Simulation summary

Compound, Space group, Case, Functional, Remark, Formation enthalpy [eV]
ScMnFe2C, "P4/mmm, No. 123", "neutral carbon-site vacancy, 40-atom cell, μ_i = μ_i(pure element)", DFT-HSE06, doubtful: it includes the strain energy of another functional's geometry, 0.81
Ti2CrRh, "P4/mmm, No. 123", "neutral chromium-site vacancy, 32-atom cell, μ_i = μ_i(pure element)", r2SCAN+rVV10, -, 1.85
Sr3Pt4Ga7, "P-1, No. 2", "neutral platinum-site vacancy (5-fold site), 28-atom cell, μ_i = μ_i(pure element)", r2SCAN+SOC, doubtful: it includes the strain energy of another functional's geometry, 2.21
Y2Cu2Ga, "C2/m, No. 12", "neutral antisite gallium on the yttrium sublattice, 35-atom cell, μ_i = μ_i(pure element)", DFT-HSE06, doubtful: it includes the strain energy of another functional's geometry, 0.16
Ti3Nb2Al2C3, "R-3m, No. 166", "neutral niobium-site vacancy, 40-atom cell, μ_i = μ_i(pure element)", DFT (LDA), doubtful: it includes the strain energy of another functional's geometry, 5.03
Y4Zn3In, "R-3m, No. 166", "neutral helium at an interstitial site, 32-atom cell, μ_i = μ_i(pure element)", DFT-PBEsol, -, 1.87
Nb5Ga2Sb, "I4/mcm, No. 140", "neutral niobium-site vacancy (4-fold site), 32-atom cell, μ_i = μ_i(pure element)", PET-OMat-S (machine-learned potential), -, 2.39
In2Ga5As6Sb, "Cm, No. 8", "neutral arsenic-site vacancy (site 4 of 6), 42-atom cell, μ_i = μ_i(pure element)", DFT-r2SCAN, doubtful: it includes the strain energy of another functional's geometry, 3.38
Tl2Cu2SnSe4, "Fmm2, No. 42", "neutral selenium-site vacancy (site 1 of 2), 36-atom cell, μ_i = μ_i(pure element)", r2SCAN+rVV10, doubtful: it includes the strain energy of another functional's geometry, 1.22
Ti5NbC2N4, "P3m1, No. 156", "neutral carbon-site vacancy (site 1 of 2), 48-atom cell, μ_i = μ_i(pure element)", DFT-HSE06, doubtful: it includes the strain energy of another functional's geometry, 1.19
HfV3C4, "R-3m, No. 166", "neutral antisite hafnium on the vanadium sublattice (site 1 of 2), 32-atom cell, μ_i = μ_i(pure element)", r2SCAN+SOC, doubtful: it includes the strain energy of another functional's geometry, -0.44
In2GaAlTe4, I-42m, "neutral Te-on-Ga antisite, 32-atom cell, from the pure elements", N12, doubtful: it includes the strain energy of another functional's geometry, 2.21
ordered LaP0.8Sb0.2, "C2/m, No. 12", "neutral lanthanum-site vacancy (next to 6 P), 30-atom cell, μ_i = μ_i(pure element)", DFT-PBEsol, -, 6.93
Y2RuCoSi2, P-4m2, "neutral Y vacancy, 24-atom cell, from the pure elements", PET-OMat-S (machine-learned potential), -, 2.93
ordered W0.6Mo0.4S2, -, "neutral sulfur-site vacancy (site 4 of 5) in a sheet, 30-atom cell, μ_i = μ_i(pure element)", DFT-HSE06, -, 3.13
Na3AlAs2, Ibam, "neutral As vacancy, 48-atom cell, from the pure elements", r2SCAN+D3(BJ)-ATM, -, 3.24
Na2PbMnBr6, "R3, No. 146", "neutral bromine-site vacancy (site 1 of 2), 30-atom cell, μ_i = μ_i(pure element)", DFT-PBEsol, -, 3.19
V2Pt9Au, "P4/mmm, No. 123", "neutral antisite gold on the vanadium sublattice, 24-atom cell, μ_i = μ_i(pure element)", DFT-r2SCAN, doubtful: it includes the strain energy of another functional's geometry, 2.89
MgPtAl, "Pnma, No. 62", "neutral platinum-site vacancy, 24-atom cell, μ_i = μ_i(pure element)", PET-MAD-S 1.6 (machine-learned potential), -, 3.27
Zr5Sb3, P63/mcm, "neutral Zr interstitial, 32-atom cell, Zr-rich", DFT-r2SCAN, -, 1.35
ordered In0.125Ga0.625Al0.25N, "C222, No. 21", "neutral antisite gallium on the aluminum sublattice, 32-atom cell, μ_i = μ_i(pure element)", DFT (LDA), doubtful: it includes the strain energy of another functional's geometry, 1.88
Ca2Ag3AlSn4, "P-4m2, No. 115", "neutral silver-site vacancy (5-fold site), 30-atom cell, μ_i = μ_i(pure element)", DFT-r2SCAN, -, 0.28
ordered Hf0.25Zr0.75P, "Pm-3m, No. 221", "neutral carbon at an interstitial site, 32-atom cell, μ_i = μ_i(pure element)", DFT-HSE06, doubtful: it includes the strain energy of another functional's geometry, 3.31
Rh3CoGa4, P4/mmm, "neutral Co vacancy, 32-atom cell, from the pure elements", DFT-PBEsol, -, 0.43